According to AM05, cubic ZnSe ((111) biaxial strain, ε = +1%) has a strain energy Es of 1.587 meV atom⁻¹ and a mean biaxial stress (tension positive) of 1.251 GPa.
According to PET-OMAD-S (machine-learned potential), ZrTiC2 (P4/mmm) has a Hill shear modulus of 145.1 GPa, a Young's modulus E in the Hill approximation of 357.8 GPa, an ω_max(Γ) of the simulation cell of 632.5 1/cm, a mixing enthalpy with respect to Fm3̄m ZrC and Fm3̄m TiC of 97.63 meV atom⁻¹, a Poisson's ratio (Voigt–Reuss–Hill average) of 0.233 and a longitudinal sound velocity vl (polycrystalline) of 8.381 km s⁻¹.
According to DFT (PBEsol), Zr2NbCN2 (P-3m1) (remark: without LO-TO splitting) has a highest optical phonon frequency at Γ of 610 1/cm.
According to DFT (PBEsol), ordered Ta₀.₅Nb₀.₅Mo (Cmm2, orthorhombic) has a heat of formation of -0.1 eV per atom.
According to DFT (PBEsol), fcc Cu (ε_biax = -2.4% in the (001) plane, all other strains zero) has a (ρλ)_ab of 6.317 10⁻¹⁶ Ω m², a ρλ along the c-axis of 6.245 10⁻¹⁶ Ω m², a strain energy Es of 15.43 meV atom⁻¹ and a mean biaxial stress (tension positive) of -9.794 GPa.
Experimentally, ZnO (wurtzite, P63mc) at ambient pressure has a Debye temperature of 416 K (calorimetric, low-temperature limit). According to DFT (PBEsol), zincite (ZnO) (at a pressure of 2 GPa) has an elastic Debye temperature θD of 378.9 K.
According to GFN1-xTB (tight binding), ordered AlAs₀.₇₅P₀.₂₅ (P4̄3m, cubic) has a bulk elastic modulus of 69 GPa.
At the DFT (PBEsol) level, AlCo₂Ag (P4/mmm, tetragonal) shows a lowest zone-center optical phonon frequency (negative if imaginary) of 87.35 1/cm.